Calculated properties

compound & space group & theory & static dielectric constant ε$_{0}$ & lab value \\
\hline
copper(II) molybdate & Cm, monoclinic & r2SCAN, with HSE06's ε∞ & 12.6 & - \\
Zn2SiO4 & I-42m & r2SCAN meta-GGA & 6.5 & Zn2SiO4 (willemite, R-3): static permittivity 6.6 (ceramic, microwave frequency) \\
Na3Li2Cu3Ti4O12 & P-62m & r2SCAN+U & 20.5 & - \\
lithium bismuth selenide (LiBiSe$_{2}$) & Fd$\bar{3}$m, cubic & r2SCAN meta-GGA & 113.0 & - \\
GeSi$_{2}$O$_{6}$ & C2, monoclinic & r2SCAN meta-GGA & 4.9 & - \\
SrSi$_{2}$O$_{5}$ & Pnma, orthorhombic & r2SCAN+rVV10 & 7.5 & - \\
samarium zirconium oxide (Sm$_{2}$Zr$_{3}$O$_{9}$) & C2, monoclinic & r2SCAN meta-GGA & 28.4 & - \\
orthorhombic strontium plumbate & - & r2SCAN meta-GGA & 21.3 & - \\
lithium magnesium titanium oxide (Li$_{2}$MgTiO$_{4}$) & Pmn2$_{1}$, orthorhombic & r2SCAN meta-GGA & 6.8 & Li2MgTiO4 (Fm-3m): static permittivity 17.25 (ceramic, at microwave frequency) \\
bismuth pyrostannate & P2$_{1}$2$_{1}$2$_{1}$, orthorhombic & r2SCANh & 25.1 & - \\
scandium titanium oxide (Sc$_{6}$Ti$_{2}$O$_{13}$) & Amm2, orthorhombic & r2SCAN meta-GGA & 19.6 & - \\
strontium dithionate & R$\bar{3}$, rhombohedral & r2SCAN meta-GGA & 22.7 & - \\
La$_{2}$CuSbSe$_{4}$S & Pnma, orthorhombic & r2SCAN+rVV10 & 42.1 & - \\
alpha-mercurous molybdate & - & r2SCAN+rVV10 & 16.9 & - \\
lead lanthanum titanium oxide (Pb$_{4}$La$_{4}$Ti$_{7}$O$_{24}$) & P1, triclinic & r2SCANh & 158.4 & - \\
manganese titanium oxide (Mn$_{7}$Ti$_{2}$O$_{18}$) & C2/m, monoclinic & PBEsol+U & 25.0 & - \\